Calculated properties

formula, case, method, remark, result
"Si(100)-(2×1), with one OH and one H on each dimer, and every OH on the same side of the row", "Hf atom (in a molecule with no bond to the surface; bonded to 3 N and 5 C) of intact adsorbed HfCp(NMe2)3, coverage 0.85 per nm²", HSE06 ΔSCF on r²SCAN+rVV10 geometries, "not checked against measurements; the surface is metastable, as it has a lower form; less sure for a transition metal in a compound", core-level Hf 4f7/2 binding-energy shift (relative to Hf bonded to 3 N and 5 C in gaseous HfCp(NMe2)3) 0.06 eV
clean m-HfO₂(001), "surface Hf atom (bonded to 4 O and 2 H, and to Si of the adsorbate; 0.8 Å below the adsorbate-free surface's top heavy atom) beside intact adsorbed Si2H6, adsorption density 0.95 nm⁻²", HSE06 ΔSCF on r²SCAN+rVV10 geometries, "its lab check passed, but had no case like this; the surface is metastable, as it has a lower form; at best metastable, as a reacted form is lower; a bond of the surface opens; less sure for a transition metal in a compound", core-level Hf 4f7/2 binding-energy shift (relative to the substrate's own line) -0.19 eV
bare zinc-blende ZnS(110), "Hf atom (bonded to 4 Cl, and to 2 S and Zn of the surface) of intact adsorbed HfCl4, adsorption density 0.82 nm⁻²", PBEsol ΔSCF on r²SCAN+rVV10 geometries, "not checked against measurements; less sure, as electrons probably drifted into a level that the hole pulls down; less sure for a transition metal in a compound", core-level Hf 4f7/2 binding-energy shift (relative to Hf bonded to 4 Cl in gaseous HfCl4) -1.56 eV
"siloxane-bridged α-quartz SiO₂(0001), bare", "Hf atom (in C9H24HfN3; bonded to 3 N, and to O of the surface) of the adsorbed product of the step Hf(NEtMe)4 → Hf(NEtMe)3* + NEtMe*, adsorption density 0.70 nm⁻²", HSE06 ΔSCF on r²SCAN+rVV10 geometries, not checked against measurements; the product may have lower forms; less sure for a transition metal in a compound, core-level Hf 4f7/2 binding-energy shift (relative to Hf bonded to 4 N in gaseous Hf(NEtMe)4) 0.55 eV
"Si₃N₄(0001) (β phase, NH₂: 6.0 nm⁻², NH: 6.0 nm⁻²)", "Hf atom (in a molecule with no bond to the surface; bonded to 3 N and 5 C) of intact adsorbed HfCp(NMe2)3, adsorption density 0.67 nm⁻²", PBEsol ΔSCF on r²SCAN+rVV10 geometries, not checked against measurements; less sure for a transition metal in a compound, core-level Hf 4f7/2 binding-energy shift (relative to Hf bonded to 3 N and 5 C in gaseous HfCp(NMe2)3) -0.72 eV